When TiCu₂Se₂Te (space group Imm2) (biaxial ε∥ = +3%, (001) plane) is calculated with GGA-PBEsol, the mean atomic volume is 23 Å3/atom.
When AlTi₄GeC₂ (space group P6̄m2) is calculated with PET-OMat-S (machine-learned potential), the C44 is 110.3 GPa, the isotropic Poisson ratio (VRH) is 0.196, the polycrystalline longitudinal elastic wave velocity vl is 7.786 km/s, the shear sound speed (polycrystalline) is 4.787 km/s and the Debye temperature from elastic constants is 656.9 K.
When Pb3Sn3Se5Te (space group C2/m) is calculated with vdW-DF3-opt2, the calculated bandgap energy is 0.0 eV.
When GaBa₂O₃Br (space group P4/nmm) (under 3 GPa pressure) is calculated with r²SCAN, the calculated bandgap energy is 2.4 eV.